Calculated properties

r2SCAN+rVV10 gives orthorhombic Ca₂Ge(001) with a hexagonal LiO(10-10) overlayer an ideal work of separation of 2.13 J m⁻², a minimum interfacial distance of 1.93 Å and an interfacial dipole shift of -0.33 eV.